First-principles data

formula  symmetry  theory  heat of formation [eV per atom]
HfCuGe  P6<sub>3</sub>/mmc  HSE06  -0.51